Simulation summary

crystal & system & theory & bond length from Sr to the ligand's carboxyl O [Å] & shortest bond length from Sr to water [Å] & longest bond length from Sr to water [Å] \\
\hline
[Sr(C2H4NO2)(H2O)7]⁺(aq) & dodecahedral, singlet, ligand bound by 1 carboxyl O; ligand, in any protonation state: glycinate & B3LYP-D4/C-PCM with no outer waters & 2.616 & 2.589 & 2.728 \\